1. a-GeSe, reaction Ge-Se + NH3 → Ge-NH2 + H-Se of one molecule with one Ge-Se bond, for one representative 2.4 Å Ge–Se bond, attacked Ge coordinated by 4 Se, leaving Se by 2 Ge, Ge–Se–Ge angle 98°: rev-vdW-DF2 on r2SCAN+rVV10 geometries (remark: barely checked against measurements; a learned potential made the glass; other bonds change too; probably about 0.2 eV too low, to judge by coupled cluster on molecules; includes the molecule's move from another atom, where it may react more easily; a higher saddle may lie on the way) barrier to reaction from the molecule's energetically most favourable state beside the bond 1.31 eV
2. uncovered (10-10) surface of hexagonal wurtzite-type ZnO, ordered monolayer of the carboxylic acid C12H24O2 (R-COOH → RCOO* + H*, R = undecyl, H* on a surface anion), Γ = 4.47 molecules nm⁻², 3/cell: rev-vdW-DF2 (remark: this kind of calculation missed its lab check) ML thickness (top atom of uncoated substrate to top atom of film, leaving out H) 14.4 Å